Formula  Space group  Functional  Remark  Result  expt.
ScTi5N3(010) slab  Pmn2_1, no. 31  r²SCAN  -  E_vac − EF 3.32 eV  -
Mg3In6SnTe6I8  P3m1  HSE  -  theoretical Eg 1.51 eV  -
Rb2ScAl9C2Se12(110) slab  P-4m2, no. 115  r²SCAN  -  E_surf 0.73 J/m2  -
Cd4Ti8N7  P-3m1, no. 164  GGA-PBEsol  -  mass density 6.86 g cm⁻³; formation energy with respect to competing phases 20 meV/atom; electronic density of states at the Fermi level N(EF) 0.40 per eV per atom  -
Pt4Si(110) slab  Cmmm, no. 65  LDA  -  E_vac − EF 5.41 eV  -
Y2GaVO6  P2_1/c, no. 14  r²SCAN  -  largest site-resolved magnetic moment 1.47 μ_B; net magnetization 0.00 T; energy advantage of parallel spin alignment over the best alternative arrangement -12 meV per magnetic atom  -
V5O12  P-1  r²SCAN  -  enthalpy of formation -2.48 eV atom⁻¹  -
AlVO3  R-3, no. 148  r2SCAN+U  the magnetic order is undecided  magnetization M 0.00 Bohr magnetons per atom  -
Sr3LaTa3O11(O2)  P1, no. 1  r2SCAN, of the electrons alone, at long wavelengths  -  optical anisotropy Δn 0.073; refractive index (RI) 2.112  -
CoRhGe2  Pmc2_1, no. 26  r²SCAN  -  magnetization M 0.00 Bohr magnetons per atom  -
K6MgSi8  Pa-3, no. 205  HSE  -  enthalpy of formation -0.03 eV atom⁻¹  -
CsMgBi  Pnma, no. 62  r2SCAN+rVV10  -  B0 26 GPa  -
La3O2(O2)3  Cm, no. 8  r²SCAN  -  mass density 5.76 g cm⁻³; cohesive energy (E_coh) 5.59 eV atom⁻¹  -
GaSiTe(0001) slab  R-3m, no. 166  band alignment in G0W0 (on r2SCAN's bands)  -  ionization energy (G0W0) 5.47 eV; depth of the G0W0 quasiparticle conduction band edge below the vacuum level 3.82 eV  -
Cu5Mo4O12  C2/m  r²SCAN  the magnetic order is undecided  largest site-resolved magnetic moment 0.43 μ_B; net magnetization 0.13 T; absolute DOS spin polarization at EF 93 %; energy advantage of parallel spin alignment over the best alternative arrangement 1 meV per magnetic atom  -
Ni2PtS(001) slab  I4/mmm, no. 139  r²SCAN  -  E_vac − EF 5.40 eV  -
ScNbFeAl3  R-3m, no. 166  r²SCAN  -  modulus of elasticity in shear 93 GPa; Young's modulus of elasticity 223 GPa  -
FeCoBe4  F-43m  r²SCAN  -  B0 158 GPa  -
CaLa2Sb2Te3(112) slab  P4/nmm, no. 129  r2SCAN+rVV10  -  E_surf 0.62 J/m2  -
pyrite-type lead dioxide  -  r²SCAN  -  B0 161 GPa  PbO2 (rutile type, P42/mnm): bulk modulus 175 GPa
molybdenum(VI) oxide  P2_12_12, no. 18  r²SCAN  -  modulus of elasticity in shear 35 GPa; Young's modulus of elasticity 83 GPa  -
ZnSc2Ga2O7  P-6m2  r²SCAN  -  mass density 5.05 g cm⁻³; cohesive energy (E_coh) 5.66 eV atom⁻¹  -
Li4Sr3Si2N6  C2/m, no. 12  r2SCAN+U ΔSCF, scaled to measurement  -  estimated energy of the first Ce³⁺ 4f–5d absorption band 2.27 eV  -
Tl3BaCdTa3O14  R-3m, no. 166  GGA-PBEsol  -  theoretical minimum direct band gap 1.02 eV  -
Cs2Rb3Na2Ag8V5O20  I222, no. 23  r2SCAN+rVV10  -  conduction-band density of states effective mass 1.62 mₑ; hole DOS mass 2.22 mₑ; minimum energy separation to the next conduction band for states near the CBM 0.01 eV; minimum directional electron effective mass 0.89 mₑ; electron effective mass in the heaviest direction 5.54 mₑ; magnitude of the exchange splitting of the conduction band edge 0.00 eV  -
CaZnS2  P63mc  r²SCAN  -  B0 58 GPa  -
GdBi18Sb5Se36  Pm, no. 6  HSE  -  theoretical Eg 1.25 eV  -
KZr3Te2  P4/mmm, no. 123  r²SCAN  -  mass density 5.93 g cm⁻³; cohesive energy (E_coh) 4.59 eV atom⁻¹; electronic density of states at the Fermi level N(EF) 0.487 per eV per atom  -
HfV2O6  C2/m, no. 12  HSE  the magnetic order is undecided  magnetization M 0.22 Bohr magnetons per atom  -
radium telluride(100) slab  Fm-3m, no. 225  the study of adsorption in HSE06 (starting from r2SCAN+rVV10's structures)  -  Ead of S using HSE06 0.37 eV  -
α-hafnium nitride iodide  -  optB86b-vdW  -  magnetization M 0.00 Bohr magnetons per atom  -
YAu3Zn2  P-3m1, no. 164  GGA-PBEsol  -  cell volume per atom 18.0 Å³/atom  -